gaseous Ni2(C8H20O4Sb)4 (derived from the crystal (space group P-1, 1 formula unit per primitive cell)) was studied in r2SCAN on an unrelaxed geometry taken from a crystal, where its energy of the S = 2 state relative to the broken-symmetry S = 0 state equals 1.0 kJ/mol, its energy of the S = 1 state relative to the broken-symmetry S = 0 state equals 83 kJ/mol, its energy of the S = 0 state relative to the broken-symmetry S = 0 state equals 340 kJ/mol and its energy of the S = 3 state relative to the broken-symmetry S = 0 state equals 380 kJ/mol.